Simulation summary

A surface O atom (bonded to 2 H and Hf; donating an H bond to O; 0.1 Å below the adsorbate-free surface's top heavy atom) beside reacted HCl (split into Cl (on Hf) and H (on O)) on amorphous HfO2 with 6.7 OH per nm² (coverage 0.84 per nm²) was studied in r2SCAN+rVV10 (remark: one small patch, and a learned potential made the glass; other products may be lower), where its shortest bond length O-H equals 0.96 Å, its longest bond length O-H equals 1.05 Å, its bond length O-Hf equals 2.17 Å and its hydrogen-bond length from H to its acceptor (donated to O) equals 1.41 Å.